Computed values

[r²SCAN+rVV10] Ti2GaC(0001) [P6_3/mmc]/GST(0001) [P-3m1] stack (remark: this method failed a lab check: work of separation): interfacial work of separation = 2.37 J/m^2
[r²SCAN+rVV10] yttrium disilicide (10-11) [P6/mmm]/YbPd(110) [Pm-3m] stack: interfacial work of separation = 1.98 J/m^2, minimum atom–atom distance between film and substrate = 2.45 Å, contact potential across the interface = 0.820 eV
[r²SCAN+rVV10] platinum silicide (100) [Pnma]/germanium(111) [Fd-3m] stack (remark: this method failed a lab check: work of separation): interfacial work of separation = 2.17 J/m^2
[r²SCAN+rVV10] Tl(0001) on Ta2C(01−11) (anti-CdI2 structure): interfacial work of separation = 1.74 J/m^2, effective work of adhesion min(W_sep, 2γ_metal) = 0.938 J/m^2, Young contact angle θY = 0 degrees, equilibrium interface separation deq = 2.53 Å
[r²SCAN+rVV10] C2/m NbTe2(20-1) on Fm-3m Cu(110), fit 3: interfacial work of separation = 1.37 J/m^2, minimum atom–atom distance between film and substrate = 2.46 Å, contact potential across the interface = 0.469 eV
[r²SCAN+rVV10] phosphorus(010) [Cmce]/molybdenum diselenide (0001) [P6_3/mmc] stack: interfacial work of separation = 0.376 J/m^2, minimum atom–atom distance between film and substrate = 3.47 Å, interfacial dipole energy = 0.0826 eV
[r²SCAN+rVV10] bismuth telluride (0001) [R-3m]/strontium titanate (110) [Pm-3m] stack: interfacial work of separation = 0.322 J/m^2, minimum atom–atom distance between film and substrate = 3.20 Å, interfacial dipole energy = 0.0422 eV
[r²SCAN+rVV10] germanium selenide (100) [Pnma]/copper antimony disulfide (001) [Pnma] stack: interfacial work of separation = 0.439 J/m^2, minimum atom–atom distance between film and substrate = 2.44 Å, interfacial dipole energy = -0.185 eV
[r²SCAN+rVV10] BaAu2O4(100) [I4_1/a]/AgCu2PS4(110) [Pmn2_1] stack: interfacial work of separation = 1.18 J/m^2, minimum atom–atom distance between film and substrate = 1.94 Å, interfacial dipole energy = 0.480 eV
[r²SCAN+rVV10] lanthanum fluoride selenide (10-10) [P6_3/mmc]/Si3Ge(210) [P-4m2] [diamond structure (310)] stack, lattice match 2: interfacial work of separation = 0.553 J/m^2, minimum atom–atom distance between film and substrate = 1.70 Å, interfacial dipole energy = -1.39 eV
[r²SCAN+rVV10] cesium lead fluoride (100) [Pm-3m]/Ca4Sb2O(001) [I4/mmm] stack: interfacial work of separation = 0.826 J/m^2, minimum atom–atom distance between film and substrate = 2.29 Å, interfacial dipole energy = -2.93 eV
[r²SCAN+rVV10] scandium monosulfide (100) [Fm-3m]/Ta2Se(001) [P4/nmm] stack: interfacial work of separation = 0.579 J/m^2, minimum atom–atom distance between film and substrate = 3.05 Å, contact potential across the interface = -1.01 eV
[r²SCAN+rVV10] Pm-3m SrTiO3(110) on F-43m SiC(110): interfacial work of separation = 3.02 J/m^2, minimum atom–atom distance between film and substrate = 1.67 Å, interfacial dipole energy = -1.38 eV
[r²SCAN+rVV10] P4/mmm TiAl(001) on Fd-3m LuRh2(111): interfacial work of separation = 5.17 J/m^2, minimum atom–atom distance between film and substrate = 2.30 Å, contact potential across the interface = -0.566 eV
[r²SCAN+rVV10] gallium(111) [Cmce]/sodium tetrafluoroaluminate (010) [Cmcm] stack (remark: this method failed a lab check: work of separation): interfacial work of separation = 0.254 J/m^2
[r²SCAN+rVV10] P-1 HfZrO4(001) [baddeleyite (001)] on R-3m GeSb2Te4(0001): interfacial work of separation = 0.346 J/m^2, minimum atom–atom distance between film and substrate = 3.12 Å, interfacial dipole energy = 0.249 eV